First-principles data

Cu2AlBSe4 (No. 82)
functional: LDA
highest zone-centre vibration of the computed cell: 558.2 cm⁻¹
energy of mixing from CuBSe2 and CuAlSe2 in the I-42d structure: 13.94 meV/atom
hole mass (harmonic mean over directions): 0.372 m_e

zinc-blende GaAs (No. 216), neutral As vacancy (VAs), 32-atom cell, Ga-rich
functional: SevenNet-0 (machine-learned potential)
defect formation energy: 1.9 eV

ScSbSeTe2 (No. 160), 2D slab, 3 layers
functional: PBE+D3(BJ)
remark: doubtful
work function: 3.3 eV

Al2InGa9N12 (P31m)
functional: PET-OMat-S+D3(BJ) (machine-learned potential)
volume: 12 Å³ per atom

AlB2-type TiB2
functional: PBE
density: 4.492 g/cm³
mean distance to the nearest neighbour: 1.961 Å
mean distance from Ti to its 12 nearest neighbours: 2.380 Å
experiment: density 4.5 g/cm³ (pore-free)

ordered LiAlSe1.5S0.5 (No. 6)
functional: PBE
density: 3.036 g/cm³
mean distance to the nearest neighbour: 2.323 Å
lattice constant a: 6.873 Å
lattice constant b: 3.971 Å
lattice constant c: 7.127 Å
β of the conventional cell: 108.7 °

ordered AlP0.5As0.5(11-20) surface (No. 160), 9.9 Å film
functional: LDA
remark: doubtful: it includes the strain energy of another functional's geometry
surface energy: 1.0 J/m²

La2SO6(001) surface (No. 15), 8.1 Å film
functional: PBE
surface energy: 0.7 J/m²

HfPtSi2 (Pmc21), (010) surface, 20.4 Å film
functional: LDA
work function: 3.7 eV

ordered Sn0.2Si0.3Ge0.5 (No. 119), B-on-Si substitution (BSi) (site 1 of 2), 1 in 9
functional: PBEsol
substitution energy: 1.0 eV

ordered Mg0.5Zn0.5H2SeO5 (No. 2)
functional: MACE-MPA-0 (machine-learned potential)
transverse speed of sound in a polycrystal: 2.684 km/s
elastic Debye temperature: 396.5 K

TiSiN2O (Cc)
functional: rSCAN
remark: doubtful: it includes the strain energy of another functional's geometry
energy of formation: -1.9 eV per atom

InGa5N6 (No. 8)
functional: PBE+D3(BJ)
remark: doubtful: it includes the strain energy of another functional's geometry
energy of formation: -0.4 eV per atom

Pt3IrSi4 (No. 8)
functional: r2SCAN
volume: 15 Å³ per atom

WTi3Si3Ge (No. 6), Al-on-Si substitution (AlSi) (next to 4 Ge, 2 Si, 4 Ti and 2 W), 8.33% Al
functional: PBE
density of states within about 0.4 eV of the Fermi level: 0.591 states/eV per atom

Sr2H3I (No. 164), Te-on-I substitution (TeI), 1 in 4
functional: PBE+D3
remark: doubtful: it includes the strain energy of another functional's geometry
substitution energy: 1.7 eV

Hf2TiC3 (P-3m1), (10-10) surface, 5.5 Å film
functional: PBE
work function: 3.7 eV

Al2AsN(010) surface (No. 8), 7.1 Å film
functional: LDA
electron affinity: 4.0 eV

AgAuSn (I4mm), (100) surface, 7.3 Å film
functional: revPBE
remark: doubtful
density of states within about 0.2 eV of the Fermi level: 0.352 states/eV per atom

CoAuSb4(110) surface (No. 10), 12.7 Å film
functional: PBE
density of states within about 0.2 eV of the Fermi level: 0.376 states/eV per atom

NbMoN2 (No. 25)
functional: r2SCAN
lattice constant a: 2.855 Å
lattice constant b: 2.907 Å
lattice constant c: 5.037 Å

ordered Ga0.5Al0.5N (No. 166)
functional: PBE0
computed band gap: 4.5 eV

Hf5WMo2N8 (No. 6)
functional: rVV10
density of states within about 0.4 eV of the Fermi level: 0.292 states/eV per atom

Ru2Ir(0001) surface (No. 164), 13.2 Å film
functional: PBEsol
work function: 5.3 eV

Fe9Co7 (Pm-3m), Mn substituting for Fe (next to 8 Fe), 11.1% Mn
functional: r2SCAN
density of states within about 0.4 eV of the Fermi level: 0.391 states/eV per atom
spin polarisation near the Fermi level: -30.85 %
net spin moment of the cell: 38.86 μB
largest spin moment on one atom: 3.153 μB

MnZnSe2 (P-3m1)
functional: MACE-MPA-0 (machine-learned potential)
volume: 20 Å³ per atom

SnSi4Ge5 (R3m), neutral Si vacancy (site 1 of 4), 30-atom cell
functional: GFN1-xTB (tight binding)
density of states within about 0.4 eV of the Fermi level: 0.349 states/eV per atom

LaIrSi3 (I4mm)
functional: PBEsol
density of states within about 0.4 eV of the Fermi level: 0.314 states/eV per atom

GaPb2Sn2(100) surface (No. 13), 12.2 Å film
functional: PBEsol
work function: 3.8 eV

NbWTe2Se2, 2D slab
functional: PBEsol
lattice constant a: 3.374 Å
lattice constant b: 5.943 Å
mean distance to the nearest neighbour: 2.604 Å
height between the outermost atoms: 3.870 Å
mean distance from Se to its 3 nearest neighbours: 2.555 Å
mean distance from Te to its 3 nearest neighbours: 2.761 Å

Si, thin (001)-oriented layer, about 10 Å thick
functional: r2SCAN
work function: 4.3 eV

ordered Ge1.5Si1.5C (No. 156), Al-on-Si substitution (AlSi) (site 2 of 3), 1 in 12
functional: GFN1-xTB (tight binding)
density of states within about 0.4 eV of the Fermi level: 0.157 states/eV per atom